Calculations on Ta7Mo [Cmmm] with MS1 yield a calculated band gap of 0.00 eV.

Calculations on Ge2Si2C(100) surface [Imm2] (thickness t = 5.4 Å) with HSE06 yield a calculated band gap of 0.00 eV.

With HSE06, we obtain for the (100) surface of YZrGe [P4/nmm] (16.5 Å film) a calculated band gap of 0.00 eV.

With BLYP, we obtain for Hf2RuRh [P4/mmm] a calculated band gap of 0.00 eV.

Calculations on the (11-20) surface of SrMgPd2 [R-3m] (6.8 Å film) with LDA yield a calculated band gap of 0.00 eV.

With HSE06, we obtain for SrAgBi [P6_3mc] a calculated band gap of 0.30 eV.

With HISS, we obtain for HfNb4N5(100) surface [I4/m] (thickness t = 3.5 Å) a calculated band gap of 0.00 eV.

With vdW-DF-cx, we obtain for LaYBi(001) surface [I4/mmm] (thickness t = 8.9 Å) a calculated band gap of 0.00 eV.

With HISS, we obtain for the (010) surface of Rb2LiVS4 [Fddd] (16.3 Å film) a calculated band gap of 2.54 eV.

With HSE06, we obtain for BiIn2GaS6(010) surface [P2_1/m] (thickness t = 5.7 Å) a calculated band gap of 2.51 eV.

With HSE06, we obtain for Zr2NiS4(010) surface [Cm] (thickness t = 3.6 Å) a calculated band gap of 1.64 eV.

Calculations on CaMnF6(001) surface [Fm-3m] (thickness t = 8.1 Å) with r²SCAN yield a calculated band gap of 3.05 eV.

Calculations on Rb2TeBrCl3I2 [Cm] with HSE06 yield a calculated band gap of 2.66 eV.

With HSE06, we obtain for ScPtNiSn(110) surface [F-43m] (thickness t = 4.5 Å) a calculated band gap of 0.00 eV.

With HSE06, we obtain for ScNbCo2Sb2 [Pmn2_1] a calculated band gap of 1.23 eV.

With HSE06+D3, we obtain for a sheet of BSe [Fmm2] (4 layers) a calculated band gap of 3.03 eV.